First-principles data

Calculations on gamma′-trinickel aluminide with r²SCAN yield a real dielectric function ε_1(633 nm) of -12 and an ε_2 at 633 nm of 26.

Calculations on Rh3IrCu [P-1] with r²SCAN yield an average Bader charge of Rh of -0.03 e, an average Bader charge of Ir of -0.17 e and an average Bader charge of Cu of 0.26 e.

Calculations on C12H10N4O6 [C2/c] with r²SCAN+rVV10 yield an effective hole mass 9° away from the [101] direction of 9.2 m₀, an effective hole mass 4° away from the [10−1] direction of 32 m₀ and a b-axis hole effective mass of 46 m₀.

With r²SCAN, we obtain for KZr2F8 [C2/m] a modulus of elasticity in shear of 45.8 GPa, an elastic modulus (E) of 117 GPa, a Poisson coefficient of 0.28, a theoretical density of 4.48 g/cc, a bulk modulus B of 83.3 GPa and a universal anisotropy factor A_U of 1.5.

With r²SCAN, we obtain for LaRhZn2 [Pmmn] an ε_2^inter(3 eV) of 13 and an ε_2^inter(5 eV) of 8.0.

Calculations on Bi3O3S [R-3] with r²SCAN yield a V_zz(Bi) of -37.6 ×10²¹ V/m², an EFG asymmetry (Bi) of 0.66, a modulus of the bismuth nuclear quadrupole coupling e²Qq/h of 384 MHz, a highest zero-field quadrupole resonance frequency of the Bi nuclei of 61.7 MHz, a V_zz(O) of -6.11 ×10²¹ V/m² and an EFG asymmetry (O) of 0.41.

Calculations on Ba2Si3O8 (dibarium trisilicate) [P21] with r²SCAN yield a single-crystal elastic constant C11 of 97.9 GPa, a single-crystal elastic constant C12 of 36.8 GPa, a single-crystal elastic constant C13 of 53.5 GPa, a single-crystal elastic constant C22 of 106 GPa, a single-crystal elastic constant C23 of 32.1 GPa and a single-crystal elastic constant C33 of 117 GPa.

Calculations on Ba2Ac2S5 [Cmce] with r²SCAN+rVV10 yield a computed energy gap of 2.52 eV.

With r²SCAN, we obtain for Ta3Be2B4 [C2/m] a Ta 5d PDOS at E_F (states/eV/Ta atom) of 0.39 and a B 2p PDOS at E_F (states/eV/B atom) of 0.053.

Calculations on ZnNiGeO4 [P4122] with r²SCAN+U yield a V_zz(Zn) of 2.62 ×10²¹ V/m², an EFG asymmetry (Zn) of 0.98, a modulus of the zinc nuclear quadrupole coupling e²Qq/h of 7.72 MHz, a highest zero-field quadrupole resonance frequency of the Zn nuclei of 2.05 MHz, a V_zz(Ni) of -0.43 ×10²¹ V/m² and an EFG asymmetry (Ni) of 0.50.

With r²SCAN, we obtain for Fe2As3Se [Pm] a mean atoms-in-molecules (AIM) basin volume for Fe of 10.7 Å3, a mean atoms-in-molecules (AIM) basin volume for As of 18.0 Å3 and a mean atoms-in-molecules (AIM) basin volume for Se of 19.0 Å3.

With r²SCAN, we obtain for Sm2SeO6 [P21/c] (remark: 4f levels left out) an energy above hull (E_hull) of 0.0 meV/atom and a theoretical density of 6.86 g/cc.